GGA-PBEsol run on HfTiRh2As2 (P-4m2) finished: highest zone-centre vibration of the computed cell = 270.4 cm⁻¹, energy of mixing from TiRhAs and HfRhAs in the F-43m structure = 8.770 meV/atom
rVV10 run on monoclinic ZrPtS2Se2 (Pm) finished: highest zone-centre vibration of the computed cell = 320.8 cm⁻¹